Calculated properties

Au2BrI in P-421m by PET-MAD-S 1.6+D3(BJ) (machine-learned potential) (remark: without LO-TO splitting) → highest-frequency Γ mode without LO–TO splitting 228 cm^-1
Mg6ZnO7 in R-3m, No. 166, P = 8 GPa by GGA-PBEsol (remark: without LO-TO splitting) → highest-frequency Γ mode without LO–TO splitting 715 cm^-1
NbMoRuC in P-6m2, No. 187 by PET-OMAD-S (machine-learned potential) (remark: without LO-TO splitting) → highest-frequency Γ mode without LO–TO splitting 671 cm^-1
TaVGe in P-62m, No. 189 by MACE-MPA-0 (machine-learned potential) (remark: without LO-TO splitting) → highest-frequency Γ mode without LO–TO splitting 297 cm^-1
CdHg2Zn2Te5 in R3m by Stillinger-Weber (force field) (remark: without LO-TO splitting) → highest-frequency Γ mode without LO–TO splitting 264 cm^-1
ZnIn2S2Se2 in P1, No. 1 by PET-OMat-S+D3(BJ) (machine-learned potential) (remark: without LO-TO splitting) → highest-frequency Γ mode without LO–TO splitting 307 cm^-1
B2 PdCu in Pm-3m, No. 221, P = 4 GPa by MEAM (force field) (remark: without LO-TO splitting) → highest-frequency Γ mode without LO–TO splitting 186 cm^-1
AlSiO3 in P-31m by GGA-PBEsol (remark: without LO-TO splitting) → highest-frequency Γ mode without LO–TO splitting 906 cm^-1
BaRhCl6 in R-3m by SevenNet-l3i5 (machine-learned potential) (remark: without LO-TO splitting) → highest-frequency Γ mode without LO–TO splitting 309 cm^-1
Al2BiSbO8 in Cmmm, No. 65 by GGA-PBEsol (remark: without LO-TO splitting) → highest-frequency Γ mode without LO–TO splitting 756 cm^-1
Zr3C2 in P-3m1, No. 164 by rev-vdW-DF2 (remark: without LO-TO splitting) → highest-frequency Γ mode without LO–TO splitting 565 cm^-1
Y2Sc3In2N7 in R3m, No. 160 by PET-OMat-S (machine-learned potential) (remark: without LO-TO splitting) → highest-frequency Γ mode without LO–TO splitting 594 cm^-1
RbLi2SbBr6 in R-3, No. 148, +1.6% (0001) biaxial strain by vdW-DF-cx (remark: without LO-TO splitting) → highest-frequency Γ mode without LO–TO splitting 295 cm^-1
ZrGeSb in P4/nmm by HSE06 hybrid DFT (remark: without LO-TO splitting) → highest-frequency Γ mode without LO–TO splitting 219 cm^-1
Ca3SiO5 in P-43m, No. 215, same cell size and shape as Ca3GeO5 by r2SCAN meta-GGA (remark: without LO-TO splitting) → highest-frequency Γ mode without LO–TO splitting 898 cm^-1
NbRuPt2 in P4/mmm, No. 123 by GGA-PBEsol (remark: without LO-TO splitting) → highest-frequency Γ mode without LO–TO splitting 209 cm^-1
ordered Ba0.5Sr0.5Ag2 in Immm, No. 71, same cell size and shape as BaSrCu4 by r2SCAN meta-GGA (remark: without LO-TO splitting) → highest-frequency Γ mode without LO–TO splitting 254 cm^-1
ordered Rb0.5Li2.5Bi in P3m1, No. 156 by r2SCAN meta-GGA (remark: without LO-TO splitting) → highest-frequency Γ mode without LO–TO splitting 428 cm^-1
Nb3Rh in Pm-3n, +1.5% biaxial strain in the (001) plane, other dimensions held by HSE06 hybrid DFT (remark: without LO-TO splitting) → highest-frequency Γ mode without LO–TO splitting 314 cm^-1
Sr3SSe2 in P-3m1, No. 164, uniaxially strained by +0.5% along [1-100] by r2SCAN meta-GGA (remark: without LO-TO splitting) → highest-frequency Γ mode without LO–TO splitting 234 cm^-1
MoO2I2 in Cc, on the lattice of MoO2Br2 by r2SCAN+rVV10 (remark: without LO-TO splitting) → highest-frequency Γ mode without LO–TO splitting 877 cm^-1
CaPb2SnTe4 in P2/m, -1.2% uniaxial strain along [001] by PET-OMat-S (machine-learned potential) (remark: without LO-TO splitting) → highest-frequency Γ mode without LO–TO splitting 157 cm^-1
Ca4Nb2Se9 in P6_3/m, No. 176 by MACE-MPA-0 (machine-learned potential) (remark: without LO-TO splitting) → highest-frequency Γ mode without LO–TO splitting 251 cm^-1
VIr in P4/mmm, No. 123, same cell size and shape as VNi by DFT-LDA (remark: without LO-TO splitting) → highest-frequency Γ mode without LO–TO splitting 368 cm^-1